Compound, Case, Method, Remark, Result
bare Mo(110) slab, "reaction imidazole → N2C3H3* + H* (by N-H scission), 1.12 nm² cell, gas at 10 Pa", transition-state theory on r2SCAN+rVV10, this method missed its lab check on sticking probabilities; with estimated vibrations, "log10 of the site-normalized net reaction rate in s⁻¹ at 150 °C, with competing channels neglected 3.5; log10 of the site-normalized net reaction rate in s⁻¹ at 250 °C, with competing channels neglected 4.4; log10 of the site-normalized net reaction rate in s⁻¹ at 350 °C, with competing channels neglected 4.4; log10 of the site-normalized net reaction rate in s⁻¹ at 450 °C, with competing channels neglected 4.4"
amorphous TiO2 with 4.1 OH per nm², "reaction O-[C4H12NSi]* + TiCl4 → O-TiCl3* + [C4H12NSi]Cl* at a full inhibitor layer of bis(dimethylamino)dimethylsilane (bound by SiMe2(NMe2)2 + H* → SiC4H12N* + C2H7N; 2.0 per nm²), 1.46 nm² cell, gas at 10 Pa", transition-state theory on HSE06-D3(BJ)//r2SCAN+rVV10, "not checked against measurements; one patch of a glass that a learned potential made; the product can fall back, so it assumes a further step that takes 1 s; with estimated vibrations", "log10 of the site-normalized net reaction rate in s⁻¹ at 150 °C, with competing channels neglected -5.6; log10 of the site-normalized net reaction rate in s⁻¹ at 250 °C, with competing channels neglected -7.2; log10 of the site-normalized net reaction rate in s⁻¹ at 350 °C, with competing channels neglected -8.2"
bare W(110) slab, "reaction Mo(C6H6)2 → C12H11Mo* + H* (by C-H scission) at a full inhibitor layer of acetic acid (bound by AcOH → C2H3O2* + ½ H2; 7.4 per nm²), 1.48 nm² cell, gas at 10 Pa", transition-state theory on optB88-vdW//r2SCAN+rVV10, "not checked against measurements; a structure isn't fully relaxed; from a constrained structure, not a true saddle; the final products' energy is unknown; the inhibitors move aside, over an unknown barrier; with estimated vibrations", "log10 of the site-normalized net reaction rate in s⁻¹ at 150 °C, with competing channels neglected -75.7; log10 of the site-normalized net reaction rate in s⁻¹ at 250 °C, with competing channels neglected -61.3; log10 of the site-normalized net reaction rate in s⁻¹ at 350 °C, with competing channels neglected -51.6"
bare Cu(111), "reaction MeSH → SMe* + H* (by S-H scission; MeSH = methanethiol), 0.88 nm² cell, gas at 10 Pa", transition-state theory on r2SCAN+rVV10, this method missed its lab check on sticking probabilities; assumes that the H is carried off, "log10 of the site-normalized net reaction rate in s⁻¹ at 150 °C, with competing channels neglected 4.6; log10 of the site-normalized net reaction rate in s⁻¹ at 250 °C, with competing channels neglected 4.5; log10 of the site-normalized net reaction rate in s⁻¹ at 350 °C, with competing channels neglected 4.4; log10 of the site-normalized net reaction rate in s⁻¹ at 450 °C, with competing channels neglected 4.3"
bare Ru(0001) slab, "reaction HfCp(NMe2)3 → Hf(C5H5)(NMe2)2* + NMe2* (HfCp(NMe2)3 = (cyclopentadienyl)tris(dimethylamido)hafnium), 1.01 nm² cell, gas at 10 Pa", transition-state theory on r2SCAN+rVV10, "this method missed its lab check on sticking probabilities; crowded by its periodic images; the product can fall back, so it assumes a further step that takes 1 s; with estimated vibrations", "log10 of the site-normalized net reaction rate in s⁻¹ at 150 °C, with competing channels neglected -7.2; log10 of the site-normalized net reaction rate in s⁻¹ at 250 °C, with competing channels neglected -5.9; log10 of the site-normalized net reaction rate in s⁻¹ at 350 °C, with competing channels neglected -5.0; log10 of the site-normalized net reaction rate in s⁻¹ at 450 °C, with competing channels neglected -4.4"
a-Si3N4 slab terminated by NH2 (4.3 nm⁻²) and NH (4.3 nm⁻²), "reaction [C5H7O2]* + MoO2Cl2 → Cl* + [C5H7O2]MoO2Cl at a full inhibitor layer of acetylacetone (enol) (bound by Hacac + NH2* → C5H7O2* + NH3; 3.4 per nm²), 1.16 nm² cell, gas at 10 Pa", transition-state theory on HSE06-D3(BJ)//r2SCAN+rVV10, not checked against measurements; a higher saddle may lie on the way; its edge-sharing tetrahedra may be unusually reactive; one patch of a glass that a learned potential made; the slab has a lower form; with estimated vibrations, "log10 of the site-normalized net reaction rate in s⁻¹ at 250 °C, with competing channels neglected -26.4; log10 of the site-normalized net reaction rate in s⁻¹ at 400 °C, with competing channels neglected -20.6; log10 of the site-normalized net reaction rate in s⁻¹ at 550 °C, with competing channels neglected -16.8"
"native oxide of tungsten, modeled as amorphous WO3 with 4.1 OH per nm²", "reaction C3H9OSi* + H* → C3H10OSi at a full inhibitor layer of (dimethylamino)trimethylsilane (bound by SiMe3(NMe2) + H* → SiC3H9* + C2H7N; 2.7 per nm²), 1.46 nm² cell", transition-state theory on HSE06-D3(BJ)//r2SCAN+rVV10, r2SCAN+rVV10 missed its lab check on layers' densities and losses; no saddle was found; one patch of a glass that a learned potential made; the loss may only thin the layer, "log10 of the site-normalized net reaction rate in s⁻¹ at 150 °C, with competing channels neglected -11.8; log10 of the site-normalized net reaction rate in s⁻¹ at 250 °C, with competing channels neglected -5.9; log10 of the site-normalized net reaction rate in s⁻¹ at 350 °C, with competing channels neglected -1.8; log10 of the site-normalized net reaction rate in s⁻¹ at 450 °C, with competing channels neglected 1.1"
amorphous Al2O3 with 7.2 OH per nm², "reaction MoCl5 → MoCl4* + Cl* at a full inhibitor layer of butylsilane (bound by SiH3(nBu) + H* → SiC4H11* + H2; 2.7 per nm²), less one molecule per cell,, 1.11 nm² cell, gas at 10 Pa", transition-state theory on optB88-vdW//r2SCAN+rVV10, "not checked against measurements; from a constrained structure, not a true saddle; in the adsorbed product the ligand only bridges to the surface; one patch of a glass that a learned potential made; the constraint may raise the top; the product can fall back, so it assumes a further step that takes 1 s; the slab has a lower form; with estimated vibrations", "log10 of the site-normalized net reaction rate in s⁻¹ at 250 °C, with competing channels neglected -3.9; log10 of the site-normalized net reaction rate in s⁻¹ at 400 °C, with competing channels neglected -6.1; log10 of the site-normalized net reaction rate in s⁻¹ at 550 °C, with competing channels neglected -7.5"